Calculated properties

compound & symmetry & system & functional & result \\
\hline
TaW$_4$N$_5$ & Cm, #8 & neutral oxygen interstitial, vs. pure elements, 30 atoms/cell & PBEsol & formation energy 3.4 eV \\
Tl$_2$ZnF$_4$(100) slab & I4/mmm, #139 & d$_{slab}$ = 4.1 Å & LDA & conduction band minimum below the vacuum level 2.8 eV \\